{"compound": "Al₅RuSc", "space_group": "P4/mmm, No. 123", "system": "Au dopant on a Ru site, 1-in-4 replacement", "method": "PBEsol", "DOS within ~0.4 eV of EF [states/eV per atom]": 0.334}
{"compound": "GaRu₂P", "space_group": "P4/mmm, No. 123", "method": "HLE17", "DOS within ~0.4 eV of EF [states/eV per atom]": 0.310}
{"compound": "AlRh₂Mg", "space_group": "Fm-3m, No. 225", "system": "neutral missing Mg atom, 32-atom host supercell", "method": "PBEsol", "DOS within ~0.4 eV of EF [states/eV per atom]": 0.428}
{"compound": "AgRhMg₅", "space_group": "P4/mmm, No. 123", "method": "BEEF-vdW", "DOS within ~0.4 eV of EF [states/eV per atom]": 0.418}
{"compound": "Ir₁₂Hf₃Sc", "space_group": "P4/mmm, No. 123", "system": "neutral H interstitial, 32-atom host supercell", "method": "r2SCAN+SOC", "DOS within ~0.4 eV of EF [states/eV per atom]": 0.724}
{"compound": "AuPd₄Ca₅", "space_group": "P4/mmm, No. 123", "system": "neutral missing Ca atom (site 2 of 3), 40-atom host supercell", "method": "r2SCAN", "DOS within ~0.4 eV of EF [states/eV per atom]": 0.348}
{"compound": "MgLa2Zn3In4", "space_group": "P-4m2", "system": "neutral In-on-Zn antisite (4-fold site), 30-atom cell", "method": "HISS", "DOS within ~0.4 eV of EF [states/eV per atom]": 0.249}
{"compound": "Al₂GaLa₅", "space_group": "I4/mcm, No. 140", "system": "In dopant on an Al site, 1-in-8 replacement", "method": "r2SCAN", "DOS within ~0.4 eV of EF [states/eV per atom]": 0.963}
{"compound": "InIr₈", "space_group": "I4/mmm, No. 139", "system": "Ni dopant on an Ir site (next to 2 In and 10 Ir), 1-in-24 replacement", "method": "r2SCAN+rVV10", "DOS within ~0.4 eV of EF [states/eV per atom]": 1.094}
{"compound": "GaRhMn₂", "space_group": "F-43m, No. 216", "method": "r2SCAN", "remark": "not the ground state", "DOS within ~0.4 eV of EF [states/eV per atom]": 0.392, "spin polarisation near the Fermi level [%]": -5.70, "highest spin magnetic moment among all atomic sites [μB]": 3.854}
{"compound": "Hf₂GeSb", "space_group": "P6₃/mmc, No. 194", "method": "HISS", "DOS within ~0.4 eV of EF [states/eV per atom]": 0.359}
{"compound": "GaPdBa", "space_group": "P6₃/mmc, No. 194", "system": "neutral O interstitial, 24-atom host supercell", "method": "AM05", "DOS within ~0.4 eV of EF [states/eV per atom]": 0.689}
{"compound": "In3Bi3S8", "space_group": "R-3m", "method": "v2-sregTM", "DOS within ~0.4 eV of EF [states/eV per atom]": 0.238}
{"compound": "Sn₃In₇", "space_group": "P6₃mc, No. 186", "system": "Mg dopant on an In site (6-fold site), 1-in-28 replacement", "method": "HSE06", "DOS within ~0.4 eV of EF [states/eV per atom]": 0.423}
{"compound": "Y₄Mg₅Sr", "space_group": "P4/mmm, No. 123", "method": "r2SCAN+rVV10", "DOS within ~0.4 eV of EF [states/eV per atom]": 0.934}
{"compound": "ZnAg₂Sr₅", "space_group": "Fmmm, No. 69", "system": "Y dopant on a Sr site (9-fold site), 1-in-20 replacement", "method": "r2SCAN+SOC", "DOS within ~0.4 eV of EF [states/eV per atom]": 0.791}
{"compound": "AlAg₂", "space_group": "Cm, No. 8", "system": "neutral missing Ag atom (site 1 of 4), 36-atom host supercell", "method": "TM", "DOS within ~0.4 eV of EF [states/eV per atom]": 0.287}
{"compound": "AgPd₃Hf₂", "space_group": "P4mm, No. 99", "system": "neutral antisite Hf on the Pd sublattice (next to 1 Ag, 5 Hf and 4 Pd), 24-atom host supercell", "method": "r2SCAN", "DOS within ~0.4 eV of EF [states/eV per atom]": 0.483}
{"compound": "HfZrTiN3", "space_group": "P-6m2", "system": "Sn substituting for Hf (site 1 of 2), 1 in 8", "method": "r2SCAN", "DOS within ~0.4 eV of EF [states/eV per atom]": 0.303}
{"compound": "SnRhCoSc", "space_group": "Pmmm, No. 47", "method": "HSE06", "DOS within ~0.4 eV of EF [states/eV per atom]": 0.232, "spin polarisation near the Fermi level [%]": 24.45, "Hill shear modulus [GPa]": 66.82, "E_VRH [GPa]": 171.6, "highest spin magnetic moment among all atomic sites [μB]": 1.659, "ΔH_mix relative to ScCo₂Sn (P4/mmm) and ScRh₂Sn (P4/mmm) [meV per atom]": -50.30}
{"compound": "MgY2ScC", "space_group": "P4/mmm", "system": "neutral Y vacancy, 30-atom cell", "method": "r2SCAN+D3(BJ)", "DOS within ~0.4 eV of EF [states/eV per atom]": 0.856}
{"compound": "Ir3Rh15Al16Ga2", "space_group": "C2/m", "system": "far pair", "method": "PBEsol", "DOS within ~0.4 eV of EF [states/eV per atom]": 0.355, "pair interaction energy E_int (negative values indicate attraction) [eV]": 0.003}
{"compound": "SnCr₄Se₈", "space_group": "R-3m, No. 166", "system": "neutral missing Se atom (site 1 of 2), 26-atom host supercell", "method": "PBEsol", "DOS within ~0.4 eV of EF [states/eV per atom]": 0.378, "spin polarisation near the Fermi level [%]": 79.32, "cell spin magnetic moment [μB]": 22.16, "highest spin magnetic moment among all atomic sites [μB]": 2.912}
{"compound": "CaPd6Cu6", "space_group": "C2/m", "system": "neutral Pd vacancy (site 2 of 3), 26-atom cell", "method": "SG4", "DOS within ~0.4 eV of EF [states/eV per atom]": 0.394}